DFT results

crystal; system; method; remark; ¹⁷⁷Hf principal hyperfine coupling constant (smallest in magnitude) [MHz]; ¹⁷⁷Hf A-tensor eigenvalue of intermediate magnitude [MHz]; ¹⁷⁷Hf HFC principal value A_ii (greatest in magnitude) [MHz]
monoclinic HfO2; point defect Ti_{Hf}, charge +1, spin 1/2, about C1 symmetry, nucleus: Hf with 7 O at 2.03 to 2.27 Å, 2.27 Å from the atom with the most spin; HSE06 hybrid DFT; "hardly checked against measurements for such a metal; the isotropic part lacks core polarization"; -11.5; -12.1; -13.6